First-principles data

We ran r2SCAN+rVV10 on a Sb adatom on Ru(0001) and found that its closest Ru separation at the diffusion saddle point (lowest-barrier hop) is 2.57 Å, its Δz from the clean surface's topmost atom, at the saddle point of the hop with the lowest activation energy is 2.15 Å, its q_Bader(TS), lowest-barrier hop is 0.17 e and its abs(ms) of the adatom from Hirshfeld partitioning, saddle point of the lowest-barrier hop is 0.00 Bohr magnetons.